DFT results

the reaction Cu(Cp)* → Cu* + (Cp)* on Al/Cu-terminated θ-CuAl2(101)
functional: r2SCAN+rVV10//rev-vdW-DF2
remark: the same calculation in rev-vdW-DF2 missed its lab check; the saddle has no imaginary mode on a rigid slab; the surface itself rearranges
energy barrier for the surface reaction from the adsorbed initial state: 0.43 eV